Relaxed structures from a DFT study of the reaction O-Mn(EtCp)* + N2H4 → O-Mn(NHNH2)* + EtCpH (co-reactant's ligand exchange; following O-H* + Mn(EtCp)2 → O-Mn(EtCp)* + EtCpH; the grafted Mn is bonded to one O and one OH of the surface) on α-cristobalite SiO2(101) with 4.9 single silanols per nm²

They can include metastable forms and reference structures, such as a clean host or a free molecule. Learned potentials proposed many of the starting structures, and made any amorphous part.

A slab (H18MnN2O64Si32, net moment 5 μB), relaxed in r2SCAN+rVV10 with the first 40 atoms held:
117
Lattice="12.8567 0 0 -2.0524 12.6918 0 0 0 25" pbc="T T F"
H 7.08 2.814 6
H 3.353 5.987 6
H -0.375 9.16 6
H 8.755 12.333 6
H 1.73 0.184 6.474
H 10.859 3.357 6.474
H 7.132 6.53 6.474
H 3.405 9.703 6.474
O 5.86 1.102 7.332
O 2.133 4.275 7.332
O 11.262 7.448 7.332
O 7.535 10.621 7.332
Si 6.589 2.542 7.355
Si 2.862 5.715 7.355
Si -0.866 8.888 7.355
Si 8.264 12.061 7.355
Si 2.254 0.294 7.843
O 9.266 0.518 7.774
Si 11.383 3.467 7.843
O 5.539 3.691 7.774
Si 7.656 6.64 7.843
O 1.812 6.864 7.774
Si 3.929 9.813 7.843
O 10.942 10.037 7.774
O 0 2.816 7.898
O 9.129 5.989 7.898
O 5.402 9.162 7.898
O 1.675 12.335 7.898
Si 5.232 0.017 8.345
O 2.383 1.84 8.29
Si 1.505 3.19 8.345
O 11.512 5.013 8.29
Si 10.634 6.363 8.345
O 7.785 8.186 8.29
Si 6.907 9.536 8.345
O 4.058 11.358 8.29
O 7.806 2.577 8.414
O 4.078 5.75 8.414
O 0.351 8.923 8.414
O 9.48 12.096 8.414
Si 9.104 1.719 8.85
O 10.409 2.672 8.866
Si 5.379 4.894 8.855
O 6.682 5.847 8.864
Si 1.65 8.068 8.858
O 2.956 9.017 8.861
Si 10.777 11.235 8.853
O -0.78 12.196 8.864
O 5.269 0.647 9.829
O 1.509 3.803 9.84
O 10.658 7.007 9.822
O 6.939 10.186 9.817
O 8.899 1.149 10.347
O 10.562 10.649 10.341
O 5.192 4.341 10.365
O 1.458 7.519 10.365
Si 4.555 0.386 11.249
O 9.234 5.319 11.231
O 5.483 8.508 11.212
O 1.688 11.691 11.208
O 0.051 2.189 11.333
Si 0.858 3.594 11.296
Si 9.987 6.754 11.261
Si 6.26 9.928 11.25
O 3.591 1.647 11.567
O -0.13 4.822 11.632
O 8.947 7.942 11.595
O 5.234 11.133 11.575
Si 9.365 1.343 11.883
Si 5.678 4.553 11.897
Si 1.928 7.767 11.9
Si 11.059 10.83 11.873
O 10.828 0.698 12.121
O 7.151 3.95 12.136
O 3.396 7.132 12.134
O -0.334 10.218 12.085
O 9.508 2.902 12.279
O 5.762 6.113 12.3
O 2.047 9.319 12.293
O -1.706 12.403 12.253
O 5.7 0.371 12.413
Si 12.372 1.08 12.379
O 2.032 3.59 12.414
Si 8.703 4.299 12.381
O 11.141 6.791 12.393
Si 4.94 7.502 12.371
O 7.413 9.948 12.382
Si 1.186 10.701 12.432
Si 3.378 2.752 12.727
Si 8.724 9.07 12.741
Si 5.011 12.233 12.741
O 8.304 0.569 12.826
O 4.644 3.74 12.849
Si -0.377 5.965 12.759
O 0.885 6.962 12.846
O 10.001 10.056 12.829
O 8.933 4.997 13.834
O 5.156 8.239 13.813
O 1.371 11.431 13.817
O -0.217 1.741 13.86
H 4.77 10.504 14.146
O 3.178 1.984 14.167
H 9.832 4.953 14.187
O -0.734 5.27 14.191
H 6.056 8.214 14.167
O 8.359 8.352 14.156
O 4.75 11.472 14.16
H 2.26 1.726 14.324
H 8.72 7.474 14.321
H -0.173 4.55 14.49
H 12.25 1.279 14.607
Mn 2.521 12.668 14.738
H 5.452 3.009 15.465
N 5.776 1.052 15.729
H 6.647 0.683 16.084
N 5.635 2.385 16.245
H 4.811 2.431 16.837

A slab (H18MnN2O64Si32, net moment 5 μB), relaxed in r2SCAN+rVV10 with the first 40 atoms held:
117
Lattice="12.8567 0 0 -2.0524 12.6918 0 0 0 25" pbc="T T F"
H 7.08 2.814 6
H 3.353 5.987 6
H -0.375 9.16 6
H 8.755 12.333 6
H 1.73 0.184 6.474
H 10.859 3.357 6.474
H 7.132 6.53 6.474
H 3.405 9.703 6.474
O 5.86 1.102 7.332
O 2.133 4.275 7.332
O 11.262 7.448 7.332
O 7.535 10.621 7.332
Si 6.589 2.542 7.355
Si 2.862 5.715 7.355
Si -0.866 8.888 7.355
Si 8.264 12.061 7.355
Si 2.254 0.294 7.843
O 9.266 0.518 7.774
Si 11.383 3.467 7.843
O 5.539 3.691 7.774
Si 7.656 6.64 7.843
O 1.812 6.864 7.774
Si 3.929 9.813 7.843
O 10.942 10.037 7.774
O 0 2.816 7.898
O 9.129 5.989 7.898
O 5.402 9.162 7.898
O 1.675 12.335 7.898
Si 5.232 0.017 8.345
O 2.383 1.84 8.29
Si 1.505 3.19 8.345
O 11.512 5.013 8.29
Si 10.634 6.363 8.345
O 7.785 8.186 8.29
Si 6.907 9.536 8.345
O 4.058 11.358 8.29
O 7.806 2.577 8.414
O 4.078 5.75 8.414
O 0.351 8.923 8.414
O 9.48 12.096 8.414
Si 9.104 1.719 8.849
O 10.409 2.672 8.866
Si 5.379 4.894 8.854
O 6.682 5.847 8.864
Si 1.65 8.067 8.857
O 2.956 9.018 8.861
Si 10.777 11.235 8.853
O -0.78 12.196 8.864
O 5.268 0.645 9.831
O 1.511 3.797 9.843
O 10.66 7.008 9.822
O 6.937 10.187 9.818
O 8.897 1.147 10.346
O 10.556 10.652 10.341
O 5.196 4.339 10.362
O 1.46 7.509 10.361
O 9.24 5.315 11.229
O 5.483 8.505 11.21
O 1.694 11.689 11.211
Si 4.557 0.385 11.254
O 0.055 2.179 11.334
Si 0.862 3.584 11.3
Si 9.991 6.751 11.26
Si 6.261 9.924 11.251
O 3.591 1.643 11.578
O -0.129 4.811 11.635
O 8.948 7.936 11.597
O 5.232 11.125 11.582
Si 9.369 1.341 11.88
Si 5.683 4.551 11.894
Si 1.932 7.756 11.896
Si 11.059 10.826 11.872
O 10.828 0.69 12.113
O 7.156 3.945 12.13
O 3.401 7.123 12.131
O -0.333 10.21 12.069
O 9.514 2.898 12.277
O 5.774 6.112 12.294
O 2.05 9.309 12.281
O -1.706 12.396 12.263
O 5.703 0.374 12.417
Si 12.371 1.074 12.382
O 2.03 3.58 12.423
Si 8.707 4.294 12.377
O 11.147 6.788 12.391
Si 4.945 7.497 12.368
O 7.416 9.944 12.382
Si 1.187 10.687 12.422
Si 3.385 2.752 12.737
Si 8.726 9.065 12.741
Si 5.011 12.235 12.737
O 8.304 0.571 12.824
O 4.644 3.748 12.841
Si -0.374 5.957 12.759
O 0.89 6.952 12.844
O 10.004 10.049 12.829
O 8.937 4.991 13.832
O 5.162 8.233 13.81
O 1.362 11.401 13.815
O -0.234 1.741 13.861
O 3.202 1.991 14.181
H 9.838 4.952 14.179
O -0.735 5.267 14.192
H 6.063 8.201 14.162
O 8.359 8.349 14.157
H 4.792 10.529 14.174
O 4.765 11.497 14.172
H 8.721 7.471 14.321
H 2.281 1.779 14.381
H -0.181 4.541 14.49
H 12.224 1.284 14.607
Mn 2.451 12.627 14.803
N 5.496 1.033 15.974
H 5.304 2.014 16.122
H 7.27 0.146 16.2
N 6.634 0.684 16.778
H 6.335 0.059 17.522

A slab (H18MnN2O64Si32, net moment 5 μB), relaxed in r2SCAN+rVV10 with the first 40 atoms held:
117
Lattice="12.8567 0 0 -2.0524 12.6918 0 0 0 25" pbc="T T F"
H 7.08 2.814 6
H 3.353 5.987 6
H -0.375 9.16 6
H 8.755 12.333 6
H 1.73 0.184 6.474
H 10.859 3.357 6.474
H 7.132 6.53 6.474
H 3.405 9.703 6.474
O 5.86 1.102 7.332
O 2.133 4.275 7.332
O 11.262 7.448 7.332
O 7.535 10.621 7.332
Si 6.589 2.542 7.355
Si 2.862 5.715 7.355
Si -0.866 8.888 7.355
Si 8.264 12.061 7.355
Si 2.254 0.294 7.843
O 9.266 0.518 7.774
Si 11.383 3.467 7.843
O 5.539 3.691 7.774
Si 7.656 6.64 7.843
O 1.812 6.864 7.774
Si 3.929 9.813 7.843
O 10.942 10.037 7.774
O 0 2.816 7.898
O 9.129 5.989 7.898
O 5.402 9.162 7.898
O 1.675 12.335 7.898
Si 5.232 0.017 8.345
O 2.383 1.84 8.29
Si 1.505 3.19 8.345
O 11.512 5.013 8.29
Si 10.634 6.363 8.345
O 7.785 8.186 8.29
Si 6.907 9.536 8.345
O 4.058 11.358 8.29
O 7.806 2.577 8.414
O 4.078 5.75 8.414
O 0.351 8.923 8.414
O 9.48 12.096 8.414
Si 9.105 1.719 8.85
O 10.409 2.672 8.866
Si 5.379 4.894 8.854
O 6.682 5.847 8.864
Si 1.65 8.068 8.858
O 2.956 9.017 8.861
Si 10.777 11.235 8.853
O -0.78 12.195 8.864
O 5.268 0.644 9.832
O 1.511 3.797 9.843
O 10.661 7.009 9.821
O 6.938 10.186 9.818
O 8.899 1.149 10.347
O 10.554 10.651 10.341
O 5.195 4.34 10.361
O 1.459 7.512 10.362
O 9.239 5.316 11.225
O 5.479 8.508 11.209
Si 6.26 9.926 11.25
O 1.692 11.688 11.211
Si 4.557 0.384 11.254
O 0.053 2.179 11.333
Si 0.86 3.585 11.299
Si 9.99 6.752 11.258
O 3.591 1.644 11.576
O -0.13 4.812 11.634
O 8.946 7.937 11.594
O 5.233 11.13 11.578
Si 9.367 1.344 11.883
Si 5.682 4.553 11.893
Si 1.929 7.758 11.897
Si 11.056 10.826 11.872
O 10.827 0.694 12.121
O 7.155 3.949 12.129
O 3.399 7.125 12.133
O -0.336 10.209 12.069
O 9.513 2.902 12.278
O 5.771 6.115 12.292
O 2.047 9.311 12.285
O -1.708 12.396 12.262
O 5.701 0.372 12.419
Si 12.371 1.075 12.383
O 2.029 3.58 12.422
Si 8.706 4.298 12.376
O 11.145 6.789 12.389
Si 4.942 7.499 12.368
O 7.413 9.943 12.382
Si 1.183 10.689 12.423
Si 3.384 2.753 12.733
Si 8.724 9.064 12.74
Si 5.011 12.235 12.738
O 8.301 0.576 12.825
O 4.643 3.748 12.84
Si -0.377 5.957 12.758
O 0.887 6.952 12.845
O 10.001 10.049 12.829
O 8.937 5.001 13.828
O 5.161 8.235 13.811
O 1.355 11.406 13.816
O -0.225 1.743 13.861
O 3.199 1.989 14.177
H 9.837 4.957 14.178
O -0.738 5.265 14.19
H 6.063 8.205 14.161
O 8.359 8.344 14.154
H 4.792 10.52 14.163
O 4.771 11.488 14.169
H 8.715 7.462 14.312
H 2.276 1.788 14.38
H -0.19 4.533 14.483
H 12.239 1.286 14.609
Mn 2.441 12.642 14.795
N 5.514 1.032 15.957
H 5.354 2.024 16.066
H 7.233 0.043 16.179
N 6.68 0.694 16.726
H 6.392 0.187 17.559

A slab (H18MnN2O64Si32, net moment 5 μB), relaxed in r2SCAN+rVV10 with the first 40 atoms held:
117
Lattice="12.8567 0 0 -2.0524 12.6918 0 0 0 25" pbc="T T F"
H 7.08 2.814 6
H 3.353 5.987 6
H -0.375 9.16 6
H 8.755 12.333 6
H 1.73 0.184 6.474
H 10.859 3.357 6.474
H 7.132 6.53 6.474
H 3.405 9.703 6.474
O 5.86 1.102 7.332
O 2.133 4.275 7.332
O 11.262 7.448 7.332
O 7.535 10.621 7.332
Si 6.589 2.542 7.355
Si 2.862 5.715 7.355
Si -0.866 8.888 7.355
Si 8.264 12.061 7.355
Si 2.254 0.294 7.843
O 9.266 0.518 7.774
Si 11.383 3.467 7.843
O 5.539 3.691 7.774
Si 7.656 6.64 7.843
O 1.812 6.864 7.774
Si 3.929 9.813 7.843
O 10.942 10.037 7.774
O 0 2.816 7.898
O 9.129 5.989 7.898
O 5.402 9.162 7.898
O 1.675 12.335 7.898
Si 5.232 0.017 8.345
O 2.383 1.84 8.29
Si 1.505 3.19 8.345
O 11.512 5.013 8.29
Si 10.634 6.363 8.345
O 7.785 8.186 8.29
Si 6.907 9.536 8.345
O 4.058 11.358 8.29
O 7.806 2.577 8.414
O 4.078 5.75 8.414
O 0.351 8.923 8.414
O 9.48 12.096 8.414
Si 5.377 4.888 8.85
Si 9.107 1.722 8.851
O 10.408 2.678 8.862
O 6.676 5.849 8.864
Si 1.648 8.068 8.852
O 2.957 9.014 8.865
Si 10.782 11.239 8.854
O -0.775 12.196 8.863
O 5.259 0.654 9.82
O 1.547 3.843 9.818
O 10.645 7.022 9.82
O 6.904 10.133 9.847
O 5.189 4.264 10.328
O 8.94 1.161 10.355
O 1.415 7.522 10.355
O 10.601 10.674 10.358
O 0.093 2.178 11.218
O 9.157 5.391 11.221
Si 4.606 0.412 11.269
Si 0.878 3.594 11.257
Si 9.975 6.787 11.263
Si 6.26 9.981 11.32
O 1.785 11.678 11.28
O 5.424 8.594 11.407
O 3.564 1.616 11.569
O -0.145 4.798 11.587
O 8.978 8.001 11.636
O 5.304 11.244 11.62
Si 9.425 1.413 11.88
Si 5.665 4.501 11.857
Si 1.913 7.7 11.884
Si -1.757 10.892 11.886
O 10.888 0.785 12.144
O 7.139 3.903 12.127
O 3.373 7.039 12.058
O -0.293 10.27 12.126
O 9.562 2.989 12.219
O 5.781 6.081 12.151
O 2.065 9.249 12.329
O -1.64 12.461 12.258
O 5.774 0.503 12.377
Si 12.438 1.147 12.365
O 2.028 3.6 12.396
Si 8.675 4.33 12.353
O 11.14 6.765 12.386
Si 4.909 7.413 12.392
O 7.447 9.994 12.425
Si 1.248 10.665 12.444
Si 3.351 2.725 12.728
Si -0.394 5.908 12.74
O 4.614 3.733 12.825
O 0.867 6.916 12.846
Si 8.773 9.134 12.777
O 10.038 10.138 12.847
Si 5.057 12.36 12.787
O 8.369 0.688 12.854
O -0.18 1.846 13.824
O 8.879 5.018 13.821
O 5.138 7.801 13.943
O 1.539 11.308 13.882
H 0.734 1.82 14.141
O 3.028 1.961 14.136
H 9.791 5.023 14.145
H 3.305 1.036 14.184
H -0.434 4.247 14.237
O -0.731 5.161 14.15
O 8.536 8.447 14.237
O 4.809 11.667 14.204
H 8.543 7.483 14.255
H 4.505 8.333 14.481
Mn 3.119 10.785 14.815
H 5.699 10.678 15.015
H 6.245 9.067 15.217
N 5.731 9.831 15.677
N 4.322 9.529 15.827
H 4.221 8.887 16.602
H 6.186 10.088 16.551

A slab (H18MnN2O64Si32, net moment 5 μB), relaxed in r2SCAN+rVV10 with the first 40 atoms held:
117
Lattice="12.8567 0 0 -2.0524 12.6918 0 0 0 25" pbc="T T F"
H 7.08 2.814 6
H 3.353 5.987 6
H -0.375 9.16 6
H 8.755 12.333 6
H 1.73 0.184 6.474
H 10.859 3.357 6.474
H 7.132 6.53 6.474
H 3.405 9.703 6.474
O 5.86 1.102 7.332
O 2.133 4.275 7.332
O 11.262 7.448 7.332
O 7.535 10.621 7.332
Si 6.589 2.542 7.355
Si 2.862 5.715 7.355
Si -0.866 8.888 7.355
Si 8.264 12.061 7.355
Si 2.254 0.294 7.843
O 9.266 0.518 7.774
Si 11.383 3.467 7.843
O 5.539 3.691 7.774
Si 7.656 6.64 7.843
O 1.812 6.864 7.774
Si 3.929 9.813 7.843
O 10.942 10.037 7.774
O 0 2.816 7.898
O 9.129 5.989 7.898
O 5.402 9.162 7.898
O 1.675 12.335 7.898
Si 5.232 0.017 8.345
O 2.383 1.84 8.29
Si 1.505 3.19 8.345
O 11.512 5.013 8.29
Si 10.634 6.363 8.345
O 7.785 8.186 8.29
Si 6.907 9.536 8.345
O 4.058 11.358 8.29
O 7.806 2.577 8.414
O 4.078 5.75 8.414
O 0.351 8.923 8.414
O 9.48 12.096 8.414
Si 10.778 11.239 8.849
Si 9.106 1.72 8.85
O 10.408 2.675 8.864
Si 5.374 4.89 8.856
O 6.68 5.843 8.865
Si 1.649 8.069 8.855
O 2.957 9.016 8.865
O -0.774 12.192 8.864
O 5.295 0.651 9.825
O 1.544 3.829 9.825
O 10.634 6.989 9.835
O 6.942 10.156 9.832
O 8.923 1.139 10.348
O 5.157 4.311 10.349
O 10.561 10.673 10.344
O 1.433 7.542 10.369
Si 4.599 0.356 11.243
O 0.067 2.167 11.215
O 1.785 11.624 11.163
Si 0.879 3.569 11.265
O 9.201 5.348 11.303
Si 9.995 6.76 11.299
O 5.542 8.455 11.272
Si 6.302 9.881 11.281
O 3.568 1.551 11.567
O -0.117 4.788 11.614
O 5.262 11.084 11.604
O 8.998 7.979 11.66
Si 9.411 1.354 11.876
Si 5.639 4.48 11.888
Si 1.935 7.714 11.898
Si 11.084 10.88 11.861
O -0.306 10.239 12.033
O 10.879 0.739 12.127
O 7.118 3.864 12.075
O 3.403 7.077 12.077
O -1.634 12.447 12.239
O 9.507 2.913 12.265
O 5.736 6.031 12.313
O 5.749 0.364 12.395
Si 12.427 1.122 12.356
O 2.033 3.535 12.398
Si 8.643 4.277 12.391
O 11.182 6.759 12.399
Si 4.949 7.442 12.401
O 2.052 9.264 12.371
O 7.452 9.946 12.413
Si 1.214 10.675 12.364
Si 3.346 2.65 12.738
Si 5.049 12.243 12.702
O 8.36 0.545 12.818
O 4.613 3.651 12.834
Si -0.357 5.902 12.767
Si 8.796 9.118 12.803
O 10.054 10.127 12.847
O 0.907 6.915 12.864
O -0.21 1.815 13.818
O 5.167 8.157 13.827
O 1.455 11.423 13.759
O 8.736 4.895 13.887
H 3.223 0.905 14.114
O 3.031 1.857 14.127
H 0.692 1.765 14.165
H 9.604 5.141 14.222
O -0.643 5.175 14.192
O 4.771 11.496 14.165
H -0.445 4.233 14.251
O 8.647 8.485 14.284
H 7.863 7.949 14.437
H 5.378 10.764 14.353
H 4.541 7.906 14.608
Mn 2.8 10.634 14.867
H 2.536 7.718 15.374
N 3.454 7.923 15.76
N 3.452 9.337 16.13
H 3.499 7.368 16.612
H 4.354 9.498 16.566
